DFT results

| crystal | symmetry | case | method | remark | result | experiment |
|---|---|---|---|---|---|---|
| CuTaS3 | Pnma | +2% biaxial strain in the (001) plane | optB88-vdW | - | CBM effective mass 1.09 mₑ | - |
| In4AlAs5 | Cm | +3% uniaxial strain along [010], other dimensions held | PET-OMAD-S (machine-learned potential) | - | E_strain 7.056 meV/atom; uniaxial tensile stress (negative in compression) 2.708 GPa | - |
| CuAu-ordered Ga₀.₅Al₀.₅As | - | +1% biaxial strain in the (001) plane | PET-OMat-S (machine-learned potential) | - | volume 23.9 A^3/atom | - |
| PdPtP | P6̄2m | - | DFT (PBEsol) | - | mass density 12.72 g/cc; average nearest-neighbor distance 2.367 angstrom; a-axis length 6.353 angstrom; unit cell dimension c 3.725 angstrom; ⟨dNN⟩ (Pt site, 12-fold coordination) 2.749 angstrom | - |
| Ti₂Si₄C₅ | R3̄m | - | rVV10 | - | volume 11.0 A^3/atom | - |
| ordered GeS₀.₂₅Se₀.₇₅ | Imma | - | DFT-LDA | - | volume 20.3 A^3/atom | - |
| In3GaTe4 | - | sheet, +1.5% biaxial strain in its plane | BLYP | doubtful | directionally averaged hole effective mass (harmonic mean) 2.170 mₑ | - |
| ordered In₀.₇₅Al₀.₂₅Sb | Pmm2 | - | PBE0@PBE | - | calculated energy band gap 1.32 eV | - |
| ordered Ge₁.₅Si₁.₅Sb₄ | Pm | - | TPSS | doubtful | electronic DOS in a window of about ±0.4 eV centered on the Fermi energy 0.301 states/eV per atom | - |
| ordered Mo₀.₇₅W₀.₂₅S₂ | Imm2 | +0.75% uniaxial strain along [001] | PBE+D3(BJ) | doubtful | CBM effective mass 0.58 mₑ | - |
| Sr2SbTaO6 | I4/m | - | SevenNet-0 (machine-learned potential) | - | frequency of the lowest Γ-point optical mode (negative values denote imaginary frequencies) -115.0 1/cm | - |
| Ru2O3 | R-3c | - | DFT (PBEsol) | - | E_f -0.83 eV per atom | - |
| Fe₅PtNi₄ | P4/mmm | - | DFT (PBEsol) | - | E_f -0.05 eV per atom | - |
| WReS₂Se₂ | P3m1 | - | PBE+D3(BJ) | - | E_f -0.49 eV per atom | - |
| Mn₃Ru₃In₂C₂ | Pmmm | - | DFT (PBEsol) | not the ground state; doubtful | electronic DOS in a window of about ±0.2 eV centered on the Fermi energy 0.681 states/eV per atom | - |
| SnGeSSe | Pmc21 | - | hybrid DFT (HSE06) | - | calculated Eg^dir 1.596 eV | - |
| ordered PtGe₀.₅Si₀.₅ | Pmma | +1% biaxial strain in the (001) plane | PET-OMAD-S (machine-learned potential) | - | E_strain 2.490 meV/atom; average in-plane stress (tensile positive) 2.608 GPa | - |
| FeOsBi₂I₂ | P2/m | - | DFT (PBE) | doubtful: it includes the strain energy of another functional's geometry | E_f 0.40 eV per atom | - |
| Hf₃P₂S₃ | P6̄2m | -1.5% biaxial strain in the (0001) plane | DFT (PBE) | - | electronic DOS in a window of about ±0.2 eV centered on the Fermi energy 0.164 states/eV per atom; E_strain 9.447 meV/atom; average in-plane stress (tensile positive) -5.173 GPa | - |
| Sn3SiO8 | R-3 | - | MACE-MPA-0 (machine-learned potential) | - | volume 10.4 A^3/atom | - |
| Al₄Te₂SeS | P3m1 | - | r²SCAN+D3(BJ) | - | CBM effective mass 0.60 mₑ | - |
| Cd3ZnSeTe3 | R3m | - | PET-MAD-S 1.6 (machine-learned potential) | - | B0 41 GPa | - |
| MoRe₃ | I4/mmm | - | revPBE | - | electronic DOS in a window of about ±0.2 eV centered on the Fermi energy 0.791 states/eV per atom; average vF 7.048 10⁵ m/s | - |
| Mg₄CuO₅ | I4/mmm | +2% biaxial strain in the (001) plane | DFT (PBEsol) | - | strain along the (001) plane normal -1.448 % | - |
| In₃AlPAs₃ | P3m1 | - | GFN1-xTB (tight binding) | - | volume 25.6 A^3/atom | - |
| carbon (C) | Fd3̄m | - | MS2 | - | calculated energy band gap 4.79 eV | band gap 5.47 eV (diamond, undoped) |
| ilmenite-type magnesium metastannate | - | - | RPBE | - | CBM effective mass 0.30 mₑ | - |
| α-gallium(III) oxide | R3̄c | +1.5% uniaxial strain along [1-100], other dimensions held | DFT (PBEsol) | doubtful | directionally averaged hole effective mass (harmonic mean) 1.387 mₑ | - |
| cubic perovskite potassium tin iodide | - | - | B3LYP | - | calculated energy band gap 1.46 eV | - |
| Sc₂Ge₂Se₅ | P3̄m1 | - | PBE+D2 | - | E_f -0.98 eV per atom | - |
| TiMoN₂ | Pmm2 | - | DFT-LDA | doubtful | electronic DOS in a window of about ±0.2 eV centered on the Fermi energy 0.084 states/eV per atom | - |
| Ba2ZrTiO6 | Amm2 | +2% biaxial strain in the (100) plane, other dimensions held | rigid-ion Morse (force field) | doubtful | E_strain 12.97 meV/atom; average in-plane stress (tensile positive) 7.017 GPa | - |